First-principles data

crystal & symmetry & system & functional & result \\
\hline
kosmochlor (NaCrSi$_2$O$_6$) & - & (22$\bar{1}$) facet & r2SCAN+U & surface energy per unit area 1.3 J/m² \\
1T-rhodium ditelluride & P$\bar{3}$m1 & - & r2SCAN+D4, from the Fermi surface & mean plasma energy ħω_p 5.30 eV \\
ordered In$_{0.75}$Al$_{0.25}$Sb & P$\bar{4}$3m & - & DFT (r2SCAN) & r2SCAN phonon thermal conductivity in the a direction at 300 K from Boltzmann transport theory 12.79 W/(m K); component of the lattice thermal conductivity tensor along b at 300 K (DFT-r2SCAN, BTE) 12.79 W/(m K); lattice thermal conductivity along [001] at 300 K obtained by solving the BTE with r2SCAN force constants 12.79 W/(m K); κ-weighted median phonon MFP (r2SCAN, BTE, 300 K) 271.9 nm; isotropic average of the lattice thermal conductivity tensor at 300 K without isotopic disorder (phonon Boltzmann equation, r2SCAN meta-GGA) 12.86 W/(m K); fractional four-phonon contribution to the inverse lifetime of heat-carrying phonons at 300 K from Boltzmann transport theory at the r2SCAN level 18.5 % \\
MgFeGaO4 & P4122 & - & r2SCAN, with HSE06's ε∞ & ε$_s$ 13 \\
dysprosium palladium germanide (Dy$_3$Pd$_2$Ge$_3$) & Cmcm & - & DFT (r2SCAN) & shear modulus G 57 GPa; Young's modulus 145 GPa \\
strontium copper germanide (Sr$_3$Cu$_2$Ge$_3$) & Cmcm & - & DFT (r2SCAN) & ρ$_{calc}$ 5.14 g/cm³; signed distance to the hull of all other phases (positive above) 36 meV/atom; E$_{coh}$ 3.60 eV atom⁻¹; total density of states (TDOS) at E$_F$ 0.54 per eV per atom \\
Ba3La4O9 & R3 & - & DD-r2SCANH with spin-orbit coupling & calculated energy band gap 5.2 eV \\
nickel iridium silicide (NiIr$_3$Si$_2$) & P2$_1$/m & - & DFT (r2SCAN) & shear modulus G 98 GPa; Young's modulus 262 GPa \\
Cd$_3$Zn$_2$TeSe$_4$ & Imm2 & - & derived from AMSET without the carriers' screening of phonons (r2SCAN's bands fitted to HSE06's, with spin-orbit coupling), and from the phonons' Boltzmann equation (r2SCAN+rVV10) & peak n-type ZT at 600 K with the lattice thermal conductivity scaled from 300 K 0.165 \\
intermetallic PdAu$_3$ & I4/mmm & - & DFT (r2SCAN) & ρ$_{calc}$ 17.21 g/cm³; signed distance to the hull of all other phases (positive above) -1 meV/atom; E$_{coh}$ 3.68 eV atom⁻¹; total density of states (TDOS) at E$_F$ 0.30 per eV per atom \\
strontium gallate (SrGa$_2$O$_4$) & P6$_3$ & - & r2SCANh & formation energy from the elements -2.5 eV atom⁻¹ \\
magnesium metaphosphate (MgP$_2$O$_6$) & C2/c & - & DFT (r2SCAN) & formation energy from the elements -2.6 eV atom⁻¹ \\
Ba2Zn2Sb2O & P63/mmc & - & DFT (r2SCAN) & lattice contribution to the thermal conductivity at 300 K, maximized over direction (Boltzmann equation, r2SCAN functional) 3.19 W/(m K) \\
Ho4GeSi3 & Pmm2 & - & DFT (r2SCAN) & ratio of the second-largest to the largest principal plasma energy 0.50; α$_{sol}$ (flat surface) 52 %; T$_{vis}$ (daylight, 10 nm thick film) 31 %; quasi-static Q$_{LSPR}$ (−ε$_1$/ε$_2$) at 633 nm 0.00; reflectance at 633 nm 42 %; ΔR between polarizations at 633 nm 9 points \\
intermetallic Pd$_2$Sn & Pnma & - & DFT (r2SCAN) & net magnetization 0.0 μB per atom \\
NaAsTe$_2$ & R$\bar{3}$m & - & r2SCAN+rVV10 & formation energy from the elements -0.4 eV atom⁻¹ \\
Co-åkermanite (Ca$_2$CoSi$_2$O$_7$) & - & - & r2SCAN+U, for one domain at 0 K & magnitude of d$_{33}$ along [001] 0.0 pC/N \\
silver zinc indium telluride (AgZn$_2$InTe$_4$) & I$\bar{4}$ & - & HSEsol & net magnetization 0.0 μB per atom \\
cesium mercury iodide (CsHgI$_3$) & C2/m & - & r2SCAN+rVV10 & energy separation to the next conduction band at the CBM 0.27 eV; minimum VB1–VB2 splitting over states near the VBM 0.08 eV; minimum eigenvalue of the hole effective-mass tensor 0.67 m_e; hole effective mass in the heaviest direction 2.26 m_e; depth of the highest opposite-spin valence state below the valence band maximum 0.00 eV; splitting between the top two valence bands at the VBM 0.13 eV \\
OsSbS & P2$_1$/c & - & HSE06, with r2SCAN's spin-orbit correction & calculated band gap energy E$_g$ of the photodiode material 1.86 eV \\
magnesium metagermanate ilmenite(0001) & - & - & DFT (r2SCAN) & VBM depth below vacuum 5.8 eV \\
Pt3ZnB & Cmcm & - & DFT (r2SCAN) & shear modulus G 42 GPa; Young's modulus 118 GPa \\
InSb$_2$Te$_4$ & R$\bar{3}$m & - & optB86b-vdW & net magnetization 0.0 μB per atom \\
Tm5Y11O24 & P1 & - & DFT (r2SCAN) & optical dielectric constant calculated with r2SCAN 3.74 \\